Computed values

At the SevenNet-l3i5+D3(BJ) (machine-learned potential) level, an isolated sheet of ordered In<sub>0.25</sub>Ga<sub>0.75</sub>Se in Cm (1 layer) shows a cleavage energy of 0.29 J m⁻².

At the HSE level, a Pb substitutional in aluminum (Al) in I4/mmm (1 in 36) shows an electronic DOS in a window of about ±0.4 eV centered on the Fermi energy of 0.348 states/eV per atom.

According to r²SCAN, FrRhF<sub>6</sub> in R-3 has an enthalpy of formation of -2.07 eV/atom.

At the GGA-PBEsol level, Ga on the Ge site in A15 Cr<sub>3</sub>Ge (1 in 8) shows an electronic DOS in a window of about ±0.4 eV centered on the Fermi energy of 0.735 states/eV per atom.

According to PET-OMat-S+D3(BJ) (machine-learned potential), a neutral Br interstitial in Ca<sub>2</sub>HgBr<sub>6</sub> in C2/m (27-atom cell, from the pure elements) has a formation energy E<sub>f</sub> of 0.81 eV.

According to optB86b-vdW, Zr<sub>4</sub>AsSe<sub>3</sub>S<sub>2</sub> in C2/m has an electronic DOS in a window of about ±0.4 eV centered on the Fermi energy of 0.407 states/eV per atom.

At the rVV10 level, an isolated sheet of PtInF<sub>6</sub> in C2/m (1 layer) shows an enthalpy of formation of -1.74 eV/atom.

According to LDA, the (11-20) surface of CaIrGaAl in R3m (12.8 Å film) has a workfunction of 4.26 eV.

According to r2SCAN+D3(BJ), Sr on the Ba site in barium oxide (BaO) in P4<sub>2</sub>/mnm (1 in 16) (remark: doubtful: it includes the strain energy of another functional's geometry) has a substitutional energy of -0.21 eV.

At the r²SCAN level, Fe<sub>3</sub>Al<sub>5</sub>(110) in P4/mmm (6.2 Å film) (remark: doubtful) shows a net magnetization of 0.59 μB per atom.

At the r²SCAN level, a Pd_Ag center (next to 2 Ag, 6 Al, 2 Mo and 2 Nb) in NbMoAg2Al4 in Pmm2, orthorhombic (on 1 of 8 sublattice sites) shows an a-axis length of 3.869 Å, a unit cell dimension b of 3.939 Å, a lattice constant c of 8.409 Å, a mean distance between the dopant and its 12 nearest neighbours of 2.804 Å and a ΔV/V (per-atom volumes) of -0.717 %.

According to GGA-PBEsol, LaMnSiN in P4/nmm has an electronic DOS in a window of about ±0.4 eV centered on the Fermi energy of 0.464 states/eV per atom, a degree of spin polarisation around E<sub>F</sub> of 24.61 % and a maximum local spin moment of 1.508 μB.